Simulation summary

Calculations on Y_Al–V_Al in wurtzite AlN (#186) (charge 0, spin 3/2, about Cs symmetry, nucleus: Al with 4 N at 1.87 to 1.89 Å, 1.89 Å from the atom with the most spin, mean of 2 alike) with HSE06 yield a ²⁷Al nuclear quadrupole coupling constant (NQCC) of 4.09 MHz, an EFG asymmetry parameter η of 0.52, a spin density integrated over the atom's Voronoi cell of 0.003 electrons, a spin-up minus spin-down s occupation in the atom's PAW sphere of -0.003 electrons, a p-projected spin magnetization within the atom's PAW sphere of -0.004 electrons and a d-projected spin magnetization within the atom's PAW sphere of 0.004 electrons.

Calculations on C on O's site next to Ga on Al's site in alpha-Al2O3 (R-3c) (charge -1, spin 1/2, about C1 symmetry, nucleus: Al with 5 O at 1.88 to 2.05 Å and 1 C at 1.89 Å, 1.89 Å from the atom with the most spin) with r2SCAN on HSE06 geometries yield a ²⁷Al nuclear quadrupole coupling constant (NQCC) of -15.3 MHz and a spin density integrated over the atom's Voronoi cell of 0.011 electrons.